Computed values

With r2SCAN meta-GGA, we obtain for CsPbBO3 (P213) a G-modulus of 2.8 GPa, a Young's modulus E of 8.0 GPa, a Poisson's ratio (μ) of 0.42, a ρ of 5.14 g/cm³, an incompressibility K of 17.3 GPa and an AU of 0.58.
With r2SCAN meta-GGA, we obtain for Ag5 Al2 Y1 (Immm) a volume-normalised absorption cross-section of a small spherical particle in water over 400–700 nm of 27 μm²/μm³ and a volume-normalised absorption cross-section of a small spherical particle in water over 700–1350 nm of 3.9 μm²/μm³.
With r2SCAN meta-GGA, we obtain for Ca14 Sr1 Y1 (Amm2) a density of electronic states at εF of 0.76 per eV per atom.
With r2SCAN+rVV10, we obtain for Cl6 Cs2 Th1 (P-3m1) an E(VB) − E(VB−1) of 0.00 eV.
With HSE06 hybrid DFT, we obtain for Fe1 In1 Se3 U1 (Cmcm) a calculated bandgap Eg for a single spin orientation of 2.26 eV.
With r2SCAN meta-GGA, we obtain for Li1 Rh4 Sb4 Ta3 (I-42m) an E(VB) − E(VB−1) of 0.04 eV.
Calculations on BiInS2 (P21/m) with r2SCAN+rVV10 yield a nearest-neighbour In–S distance of 2.56 Å and a nearest-neighbour Bi–S distance of 2.68 Å.
With r2SCAN+rVV10, we obtain for Ba2 N1 Sn1 Zn1 (P2₁/m) an orbital-resolved DOS at EF for Ba 5d (eV⁻¹ per Ba atom) of 0.18, an orbital-resolved DOS at EF for Zn 3d (eV⁻¹ per Zn atom) of 0.017, an orbital-resolved DOS at EF for Sn 5s (eV⁻¹ per Sn atom) of 0.019, an orbital-resolved DOS at EF for Sn 5p (eV⁻¹ per Sn atom) of 0.91 and an orbital-resolved DOS at EF for N 2p (eV⁻¹ per N atom) of 0.16.
With r2SCAN meta-GGA, we obtain for H3 Rb1 Sn1 (Pnma) a me*[001] of 0.65 m₀, an electron effective mass along the b axis of 0.75 m₀ and an a-axis electron effective mass of 1.2 m₀.
With r2SCAN+U+rVV10, we obtain for Cl8 Cs6 V1 (Fm-3m) a nearest-neighbour V–Cl distance of 2.57 Å and a nearest-neighbour Cs–Cl distance of 3.37 Å.
Calculations on Ca1 Co1 Sn2 (Cmcm) with r2SCAN meta-GGA yield an elastic constant C44 of 40.9 GPa, an elastic constant C55 of 68.1 GPa and an elastic constant C66 of 41.7 GPa.
Calculations on Au1 Ir2 Zn8 (Cmmm) with r2SCAN meta-GGA yield a nearest-neighbour Ir–Zn distance of 2.44 Å, a nearest-neighbour Au–Zn distance of 2.55 Å and a Zn–Zn nearest-neighbor distance of 2.58 Å.
Calculations on NaTl3F6 (Fm-3m) with r2SCAN + spin-orbit coupling yield a VB spin splitting of 0.00 meV, a linear spin-splitting coefficient for holes of 0.00 eV Å, a conduction-band spin splitting Δc of 0.00 meV and a conduction-band spin-splitting coefficient α of 0.00 eV Å.
With r2SCAN + spin-orbit coupling, we obtain for Cl8 K5 Na3 (R-3m) a VB spin splitting of 0.00 meV, a linear spin-splitting coefficient for holes of 0.00 eV Å, a conduction-band spin splitting Δc of 0.00 meV and a conduction-band spin-splitting coefficient α of 0.00 eV Å.
With r2SCAN+rVV10 shifted to the HSE06 gap, we obtain for Br5 In1 Tl2 (I4mm) a direct absorption onset at α = 1 μm⁻¹ of 3.72 eV, a calculated offset of the absorption onset above the band gap of 0.17 eV, a direct absorption onset at α = 10 μm⁻¹ of 4.45 eV, a direct absorption coefficient at 589 nm of 0.00 per μm and an ideal PCE at 0.5 μm absorber thickness (direct transitions only) of 0.4 %.
With r2SCAN+rVV10, we obtain for CaLaAsTe (R3m) an n-type DOS effective mass of 1.0 m₀, an effective density of states at the conduction band edge at 300 K of 2.6e+19 cm^-3, a gap to the next-higher conduction band of 1.66 eV, a hole effective mass of 0.73 m₀, a DOS effective mass m*_DOS (holes) of 1.1 m₀ and an effective density of states in the valence band at 300 K of 3e+19 cm^-3.